With HSE03, we obtain for GaAl₂P₃ (space group #71) a calculated VBM–CBM gap of 0.0 eV.
Calculations on Y₃ScHf₄Ag₄ (space group #8) with r2SCAN+SOC yield a calculated VBM–CBM gap of 0.0 eV.
Calculations on Hg₂Ga₂S₃Te (space group #156) (P = 1 GPa) with optB88-vdW yield a calculated VBM–CBM gap of 0.0 eV.
Calculations on Rb₄I₃BrF₄ (space group #38) (+1.5% [001] uniaxial strain) with HSE06 yield a calculated VBM–CBM gap of 2.5 eV.